Calculations on PdNaSb [P63/mmc] with PET-OMat-S (machine-learned potential) yield a Hill shear modulus of 23.29 GPa, an E_Hill of 62.35 GPa, a single-crystal elastic constant C11 of 118.0 GPa, a single-crystal elastic constant C12 of 53.88 GPa, a single-crystal elastic constant C13 of 44.58 GPa and a single-crystal elastic constant C33 of 75.51 GPa.
Calculations on CuPd3Mg4 [R-3m] with PET-OMat-S (machine-learned potential) yield a Hill shear modulus of 20.75 GPa, an E_Hill of 57.63 GPa, a single-crystal elastic constant C11 of 142.7 GPa, a single-crystal elastic constant C12 of 66.56 GPa, a single-crystal elastic constant C13 of 49.69 GPa and a single-crystal elastic constant C33 of 160.1 GPa.
Calculations on tungsten digermanide [P6222] with PET-OMAD-S (machine-learned potential) yield a Hill shear modulus of 109.7 GPa, an E_Hill of 275.4 GPa, a single-crystal elastic constant C11 of 327.4 GPa, a single-crystal elastic constant C12 of 87.79 GPa, a single-crystal elastic constant C13 of 131.4 GPa and a single-crystal elastic constant C33 of 336.5 GPa.
Calculations on Mn4CaBaSb4 [Pm] with PET-OMat-S (machine-learned potential) (remark: doubtful: it relaxed to a cell whose proportions differ from the given one's by over 8%) yield a Hill shear modulus of 23.12 GPa, an E_Hill of 58.16 GPa, a Poisson's ratio (Voigt–Reuss–Hill average) of 0.258, a polycrystalline P-wave velocity of 3.442 km/s, a polycrystalline transverse sound velocity of 1.966 km/s and a θD from elastic constants of 223.8 K.
Experimentally, MgGeO3 (ilmenite structure, R-3) has a longitudinal speed of sound of 7.97 km/s (polycrystal). Calculations on magnesium metagermanate [R3] (R3 order with 88% unlike pairs) with SevenNet-0 (machine-learned potential) yield a Hill shear modulus of 87.92 GPa, an E_Hill of 224.8 GPa, a maximum zone-centre phonon frequency ω_max of the modelled cell of 711.8 cm-1, an energy measured from that of the R-3 ordering with an unlike-pair fraction of 25% of 78.66 meV per atom, a Poisson's ratio (Voigt–Reuss–Hill average) of 0.279 and a polycrystalline P-wave velocity of 7.682 km/s.
With SevenNet-l3i5 (machine-learned potential), we obtain for cadmium(II) oxide [Fm-3m] a Hill shear modulus of 42.16 GPa, an E_Hill of 113.9 GPa, a single-crystal elastic constant C11 of 179.9 GPa, a single-crystal elastic constant C12 of 101.1 GPa, a single-crystal elastic constant C44 of 44.10 GPa and a Poisson's ratio (Voigt–Reuss–Hill average) of 0.351.
Calculations on AgCuAlInTe4 [I-4] with MACE-MPA-0 (machine-learned potential) yield a Hill shear modulus of 15.40 GPa, an E_Hill of 41.16 GPa, a single-crystal elastic constant C11 of 52.64 GPa, a single-crystal elastic constant C12 of 36.43 GPa, a single-crystal elastic constant C13 of 35.37 GPa and a single-crystal elastic constant C33 of 58.51 GPa.
With GGA-PBEsol, we obtain for ScK2H5 [P4/mmm] (on the lattice of K2AlH5) a Hill shear modulus of 15.42 GPa, an E_Hill of 40.14 GPa, a single-crystal elastic constant C11 of 52.51 GPa, a single-crystal elastic constant C12 of 10.67 GPa and a single-crystal elastic constant C13 of 21.65 GPa.